DFT results

one zirconium atom incorporated on the nickel sublattice of NiAl at 2.1 Å below the Al/Ni-terminated (110) face
functional: rev-vdW-DF2
height of Zr above the clean surface's top atoms: -1.66 Å
displacement of Zr from the lattice site: 0.48 Å
distance from Zr to the nearest Ni: 2.53 Å
distance from Zr to the nearest Al: 2.70 Å
Bader charge of Zr: 0.89 e
largest displacement of a host atom: 0.63 Å

Zr-doped Rh(111) (one substitutional dopant, site 2.2 Å below the surface)
functional: rev-vdW-DF2
height of Zr above the clean surface's top atoms: -2.05 Å
displacement of Zr from the lattice site: 0.10 Å
distance from Zr to the nearest Rh: 2.67 Å
Bader charge of Zr: 1.60 e
largest displacement of a host atom: 0.11 Å